Formula & Symmetry & Functional & Absorptive part of the interband relative permittivity at 3 eV & Absorptive part of the interband relative permittivity at 5 eV \\
\hline
CuPSe & Pnma & r2SCAN & 9.9 & 6.7 \\